Calculated properties

r2SCAN+rVV10 run on germanium (100)-(2×1) with a single hydrogen on each dimer atom, after adsorbing 0.8 HCl per square nanometre, removal of one surface atom as GeH2(g), 1.28 nm² cell (remark: not checked against measurements; a rebuilt layer, which a real surface needn't reach; an upper bound) finished: ΔE_removal at the most favorable site found, with any ligands drawn from the surface = 3.99 eV